First-principles data

A sheet of Sn<sub>2</sub>Cd<sub>2</sub>S<sub>3</sub>Te was studied in rev-vdW-DF2, where its E<sub>form</sub> equals -0.35 eV per atom.